DFT results

Task: estimate the GGA-PBEsol result for orthorhombic ordered In0.6Ga0.2Al0.2Sb(100) in Imm2 (6.8-Å-thick slab) (remark: doubtful).
Answer: workfunction 4.6 eV

Task: estimate the DFT-LDA result for rhombohedral intermetallic Ag4Cu3Al(11-20) in R3m (5.6-Å-thick slab) (remark: doubtful: the k-mesh, or the interpolation on it, may be too coarse).
Answer: average DOS within approximately ±0.2 eV of the Fermi level 0.297 states/eV per atom

Q: What does GGA-PBEsol give for a neutral yttrium antisite on the indium site (Y_In) (site 2 of 2) in rhombohedral CsYIn2Br6 (cesium yttrium indium bromide) in R3 (periodic cell with 30 atoms)?
A: The net μ_spin per cell is 2 Bohr magnetons and the largest local magnetic moment (spin contribution) is 0.447 Bohr magnetons.

Q: What does GGA-PBEsol give for Hf2TaC2N in P3m1?
A: The average DOS within approximately ±0.4 eV of the Fermi level is 0.277 states/eV per atom.

Q: What does PET-OMat-S (machine-learned potential) give for orthorhombic Ag2CdGeSTe3 in Ama2?
A: The Debye characteristic temperature from elastic data is 165.7 K.

Q: What does HSE03 give for a germanium atom occupying an arsenic lattice site (Ge_As) in tilasite (CaMgAsO4F) (1 in every 4 substituted)?
A: The computed widest DOS gap near the Fermi level EF is 3.817 eV, the computed energy gap between occupied and unoccupied states is 2.112 eV, the net μ_spin per cell is 1 Bohr magnetons and the largest local magnetic moment (spin contribution) is 0.450 Bohr magnetons.

Task: estimate the r2SCAN+SOC result for the neutral tellurium vacancy (V_Te) in tetragonal ScAsTe in P4/nmm (periodic cell with 24 atoms) (remark: doubtful).
Answer: average DOS within approximately ±0.4 eV of the Fermi level 0.233 states/eV per atom

Task: estimate the HSE06 hybrid DFT result for monoclinic ordered Cd0.8Hg0.2S0.8Te0.2(010) in Cm (4.2-Å-thick slab).
Answer: mean nearest-neighbour distance 2.492 Å, slab thickness between the outermost nuclei 3.646 Å and shortest interatomic contact 2.457 Å

Q: What does r2SCAN+D3(BJ)-ATM give for an indium atom occupying a calcium lattice site (In_Ca) (site 3 of 3) in breyite (calcium metasilicate) in P-1 (1 in every 6 substituted)?
A: The substitution energy is 5.4 eV.

Q: What does DFT-LDA give for an iodine atom occupying a sulfur lattice site (I_S) (site 2 of 4) in trigonal TiSn2PtS8 (titanium tin platinum sulfide) in P-3m1 (1 in every 24 substituted)?
A: The computed widest DOS gap near the Fermi level EF is 0.342 eV and the computed energy gap between occupied and unoccupied states is 0.000 eV.

Q: What does r2SCAN+rVV10 give for orthorhombic intermetallic TiV3(001) in Cmcm (10.5-Å-thick slab)?
A: The workfunction is 4.7 eV.

Q: What does r2SCAN meta-GGA give for monoclinic VTaO4 (vanadium tantalum oxide) in C2/m?
A: The unit-cell parameter a is 12.62 Å, the lattice parameter b is 3.831 Å and the unit-cell edge length c is 6.638 Å.

Q: What does r2SCAN meta-GGA give for a neutral platinum antisite on the magnesium site (Pt_Mg) (site 3 of 3) in orthorhombic intermetallic Mg5MnPt6 in Immm (periodic cell with 24 atoms)?
A: The average outward relaxation of the first-neighbor shell around the defect is -0.010 Å and the maximum change in position of a host atom is 0.103 Å.

Task: estimate the OFR2 result for monoclinic intermetallic Mg2Au2Ag3 in C2/m.
Answer: computed bandgap energy 0.0 eV

Task: estimate the rev-vdW-DF2 result for monoclinic ordered Mg0.25Zn0.75S0.5Te0.5 in Pm (remark: doubtful: it includes the strain energy of another functional's geometry).
Answer: ΔEf -0.7 eV per atom

Task: estimate the PBEsol+DMFT result for a tin atom occupying a vanadium lattice site (Sn_V) in trigonal CV2 in P-3m1 (with 16.7% tin).
Answer: maximum long-time d-shell magnetic moment in the paramagnetic phase 0.149 Bohr magnetons and largest equal-time local magnetic moment of any d shell 1.789 Bohr magnetons